HfLuN4Sc3 (Cm)
functional: PET-OMat-S (machine-learned potential)
shear modulus (Hill average): 112.8 GPa
Young's modulus (Hill average): 271.5 GPa
highest zone-centre vibration of the computed cell: 541.4 cm⁻¹
energy of mixing from Sc4HfN4 and Lu4HfN4 in the I4/m structure: 9.822 meV/atom
Poisson's ratio (Hill average): 0.203
longitudinal speed of sound in a polycrystal: 6.350 km/s

EuInPt4 (F-43m), potassium-for-europium substitution (K_Eu), 1 out of 4
functional: GGA-PBEsol
lattice constant a: 7.584 Å
mean distance from the doped site to its 16 nearest neighbours: 3.179 Å
change in volume per atom: 0.186 %